Calculations on the (111) surface of Ir2MnGa (Fm-3m) with r2SCAN meta-GGA yield a surface formation energy of 2.48 J/m².

With r2SCAN meta-GGA, we obtain for shandite-type In₂Ni₃Se₂ a modulus of elasticity in shear of 34 GPa and an E-modulus of 90 GPa.